{"formula": "InN4Sc2Y", "sg": "Pmmm", "xc": "PBEsol", "θ_D from elastic constants [K]": 639.9}
{"formula": "InTa3", "sg": "Cmmm", "xc": "r2SCAN+SOC", "density of states within about 0.2 eV of the Fermi energy [states/eV per atom]": 0.854, "mean Fermi velocity ⟨v_F⟩ [10⁵ m/s]": 3.991, "energy relative to the P4/mmm phase [meV/atom]": 49.58}